Computed values

TiAlN (I-4m2) | PET-MAD-S 1.6 (machine-learned potential) | formation energy -0.9 eV atom⁻¹